Computed values

| crystal | system | method | remark | result |
|---|---|---|---|---|
| amorphous Ga2O3 | O atom (neighbours Ga at 1.87 Å (which has 4 O), Ga at 1.88 Å (5 O), Ga at 1.89 Å (4 O); 2.4 Å from the defect) at an O vacancy (charge 0; the missing O was bonded to 4 Ga; nearest metals Ga at 1.5 Å, Ga at 1.8 Å, Ga at 2.3 Å, Ga at 2.3 Å and Ga at 3.4 Å) | LAK ΔSCF on r2SCAN geometries | not checked against measurements; a learned potential made the glass | O 1s BE shift vs. mean O BE of the defect-free film 0.49 eV |
| non-crystalline In-Zn oxide of metal composition In:Zn = 1:1 | O atom (bonded to 3 In and 1 Zn; 3.47 Å from the defect) at an O vacancy (charge +2; the missing O was bonded to 3 In and 1 Zn; nearest metals Zn at 2.1 Å, In at 2.2 Å, In at 2.5 Å, In at 2.7 Å and Zn at 3.4 Å) | r2SCAN meta-GGA | not checked against measurements; a learned potential made the glass; without the cell's charged background, about 0.2 eV higher per unit of positive charge; with the core hole its sign may differ | O 1s XPS binding energy shift (initial-state approximation) referenced to the mean of all O sites in the defect-free film 0.00 eV; O 1s BE shift (initial state only, same atom, defective minus pristine) -0.24 eV |
| amorphous InGaZnO4 | O atom (bonded to 2 In and 2 Ga; 3.65 Å from the defect) at an O vacancy (charge +2; the missing O was bonded to 3 In and 1 Ga; nearest metals In at 2.1 Å, Ga at 2.3 Å, In at 2.5 Å, In at 3.0 Å and Ga at 3.3 Å) | LAK on r2SCAN geometries | such values missed their lab check; a learned potential made the glass; includes a lasting rearrangement of the glass; the sign means little, as η is near 1 | ¹⁷O quadrupolar coupling constant C_Q -1.03 MHz |
| O-site vacancy in 5:1 In:Zn amorphous oxide (cation atomic ratio) | 174-atom sample no. 6 | HSE06 (relaxed in HSE06) + transition-state theory with r2SCAN prefactors | a learned potential made the glass; not checked against measurements | activation energy for defect diffusion (charge +2, 100–400 °C) 1.26 eV; Arrhenius pre-exponential of the diffusivity as log10(D0 in cm²/s), q = +2, T = 100–400 °C -0.9 |
| the reaction CH3CCHC(C)O* → CH3CCHCC* + O* on Mo(321) | - | r2SCAN+rVV10//rev-vdW-DF2 | not checked against measurements | ΔrE for separately adsorbed species -1.62 eV |
| reaction RuCp2* + O* → Ru(cyclo[CCHCHCHCH])(Cp)* + OH* on Ru(0001) | - | optB88-vdW//rev-vdW-DF2 | this method puts whole depositions too far uphill | ΔrE for separately adsorbed species -1.68 eV |
| amorphous SiO2 with 4.1 × 10¹⁴ OH groups/cm² | reaction O-H* + AlMe3 → O-AlMe2* + CH4 (first ligand exchange), 1.45 nm² cell | HSE06-D3(BJ)//r2SCAN+rVV10 | r2SCAN+rVV10 missed its lab check on barriers; one patch of a glass that a learned potential made | activation energy from the adsorbed state 0.21 eV; relative energy of the TS (separated reactants = 0) -0.88 eV; reverse activation energy relative to the adsorbed products 1.64 eV |
| bond scission of adsorbed CH2C that gives CHC* and H* on copper (111) | - | harmonic transition-state theory on RPBE//rev-vdW-DF2 | - | base-10 logarithm of the forward reaction rate constant in s⁻¹ at 200 °C 0.2; base-10 logarithm of the forward reaction rate constant in s⁻¹ at 300 °C 2.4; base-10 logarithm of the forward reaction rate constant in s⁻¹ at 400 °C 3.9; log10 kb (s⁻¹ per site, unit coverages) at 300 °C 6.2 |